Computed values

formula  space group  case  functional  remark  result
aqueous conversion of [Zr(C2H5O2)(OH)(H2O)5]²⁺ (distorted capped octahedral, singlet, ligand bound by 1 alcohol O, protonated at alcohol O) to [Zr(C2H6O2)(OH)2(H2O)4]²⁺ (pentagonal bipyramidal, singlet, ligand bound by 1 alcohol OH, protonated at alcohol O and coordinated alcohol O)  -  balanced by liquid water; ligand, in any protonation state: ethylene glycol  ωB97M-V/SMD//B3LYP-D4 with no outer waters  not checked against measurements  standard Gibbs energy change at 25 °C 11.1 kJ/mol
PtAl2  Fm-3m, no. 225  freestanding [110]-oriented nanowire, 1.46 nm in diameter,, 41 atoms per repeat, as Al27Pt14  PBEsol on rescaled r2SCAN geometries  -  density of states at the Fermi level 0.283 states/(eV atom)